Relaxed structures from a DFT study of the gas-phase oxidative addition Pt(CH3)2(CO) + CH4 → PtH(CH3)3(CO)

They can include metastable forms and fragments. Learned potentials proposed many of the starting structures.

A free molecule (4 C, 10 H, 1 O and 1 Pt atoms, singlet), relaxed in ωB97X-D3(BJ):
16
pbc="F F F"
Pt -0.269 -0.16 -0.091
C 0.481 0.925 1.518
H 1.24 1.674 1.255
H -0.446 1.424 1.846
H 0.863 0.286 2.322
C 1.77 -0.604 0.001
H 1.843 -1.297 -0.854
H 2.443 0.25 -0.154
H 2.055 -1.126 0.922
C -2.128 -0.766 -0.924
H -1.937 -1.707 -1.472
H -2.585 -0.055 -1.628
H -2.858 -1.006 -0.137
C -0.04 1.331 -1.391
O 0.098 2.187 -2.121
H -0.53 -1.356 0.909
